r²SCAN run on SrCu2Si2 (I4/mmm, No. 139) finished: plasma energy = 5.86 eV, vF,rms = 8.60 ×10⁵ m/s, ρλ = 12.5 ×10⁻¹⁶ Ω m², plasma frequency along the direction where it is lowest = 5.45 eV, max. plasma freq. = 6.62 eV, ρ × λ (best axis) = 10.3 ×10⁻¹⁶ Ω m²
r²SCAN run on Ca2RuCu3Ga4 (P-4m2, No. 115) finished: shear modulus of elasticity = 38.5 GPa, elastic modulus = 101 GPa, Poisson's ratio ν = 0.31, mass density = 6.22 g cm⁻³, bulk modulus under hydrostatic loading = 88.5 GPa, elastic anisotropy index Aᵁ = 0.52
r²SCAN run on Sc6InAl5 (Immm, No. 71) finished: dNN(Sc–Al) = 2.92 Å, dNN(Sc–In) = 2.97 Å
r2SCAN+rVV10 run on BaTbAgTe3 (Cmcm, No. 63) finished: bulk-to-shear modulus ratio = 1.96, longitudinal acoustic velocity = 3.17 km s⁻¹, shear-wave speed cs = 1.75 km s⁻¹, average sound velocity = 1.95 km s⁻¹, characteristic Debye temperature Θ = 182 K, κL,min = 0.37 W/(m·K)
HSE run on CsBiO3 (R-3, No. 148) finished: computed band gap Eg = 2.4 eV
r2SCAN+rVV10 run on CsRb2PdCl5 (P4/mbm, No. 127) finished: 5p orbital population per Cs atom (occupied states) = 6.0, centre of gravity of the occupied Cs 5p states with respect to the top of the valence band = -6.62 eV, 4p orbital population per Rb atom (occupied states) = 6.0, centre of gravity of the occupied Rb 4p states with respect to the top of the valence band = -8.96 eV, 4d orbital population per Pd atom (occupied states) = 8.8, centre of gravity of the occupied Pd 4d states with respect to the top of the valence band = -1.51 eV
HSE run on LiTl3Te2Se6 (C2/m, No. 12) finished: computed direct gap Eg^dir = 0.37 eV, computed Eg^SOC = 0.18 eV, computed minimum vertical band gap in the presence of SOC = 0.24 eV
r²SCAN run on Ti3Cu4Sn4 (Immm, No. 71) finished: total spin mag. moment incl. SO coupling = 1.88 μB per formula unit